DFT results

r2SCAN meta-GGA predicts that a freestanding 0.7-nm-thick (110)-oriented thin film of Nb (Im3̄m, no. 229) (3 atomic planes, ordered array of 6.4 O adatoms per nm² on the upper surface) has an O height above the topmost atom of the film of 1.11 Å and a minimum distance between adsorbed O and its nearest Nb neighbor of 2.09 Å.